Calculations on In2AsBi (space group No. 122) with DFT-PBEsol yield a ΔE$_{f}$ of -0.07 eV atom⁻¹. Calculations on monoclinic Mo$_{5}$Sc (space group C2/m) with DFT-HSE06 yield a ΔE$_{f}$ of 0.07 eV atom⁻¹. Calculations on TaNbRu2Cu4 (space group Pmm2) with DFT-PBEsol yield a ΔE$_{f}$ of 0.01 eV atom⁻¹. With DFT-PBEsol, we obtain for monoclinic Fe$_{3}$Te$_{4}$ (space group C2/m) (remark: not the ground state) a ΔE$_{f}$ of -0.09 eV atom⁻¹. Calculations on NiAgMn3 (space group Cm) with DFT (LDA) (remark: doubtful: it includes the strain energy of another functional's geometry) yield a ΔE$_{f}$ of 0.54 eV atom⁻¹. With MS-PBEl, we obtain for Nb2N (space group I41/amd) a ΔE$_{f}$ of -0.80 eV atom⁻¹. When Nb2N (phase not stated) is measured, the formation enthalpy is -246.9 kJ/mol (298 K). Calculations on tetragonal Ge$_{3}$WZr$_{4}$ (space group I4/mcm) with DFT-HSE06 yield a ΔE$_{f}$ of -0.75 eV atom⁻¹. With SevenNet-l3i5 (machine-learned potential), we obtain for tetragonal CoFe$_{3}$Mn (space group I4mm) (remark: doubtful: it relaxed to a cell whose proportions differ from the given one's by over 8%) a ΔE$_{f}$ of -0.09 eV atom⁻¹. Calculations on PtRuCu2Al6 (space group P3m1) with GAM yield a ΔE$_{f}$ of -0.14 eV atom⁻¹. Calculations on YNi2B2 (space group Fddd) with BEEF-vdW yield a ΔE$_{f}$ of -0.38 eV atom⁻¹. With DFT-PBEsol, we obtain for hexagonal Cu$_{3}$V (space group P6$_{3}$/mmc) a ΔE$_{f}$ of 0.19 eV atom⁻¹. With r²SCAN+D4, we obtain for triclinic C$_{38}$H$_{52}$N$_{2}$S$_{2}$ (space group P$\bar{1}$) (remark: doubtful: it includes the strain energy of another functional's geometry) a ΔE$_{f}$ of -0.13 eV atom⁻¹. With DFT-PBEsol, we obtain for monoclinic Mn$_{5}$Pt$_{6}$Ru (space group C2/m) (remark: not the ground state) a ΔE$_{f}$ of -0.11 eV atom⁻¹. With DFT-r2SCAN, we obtain for Ba2TlSbO6 (space group P4/mmm) a ΔE$_{f}$ of -2.09 eV atom⁻¹. Calculations on hexagonal C$_{2}$MgZr$_{3}$ (space group P6$_{3}$/mmc) with PET-OMat-S (machine-learned potential) yield a ΔE$_{f}$ of -0.67 eV atom⁻¹. With MACE-MPA-0 (machine-learned potential), we obtain for orthorhombic AgNiRhRu$_{3}$ (space group Amm2) a ΔE$_{f}$ of 0.46 eV atom⁻¹.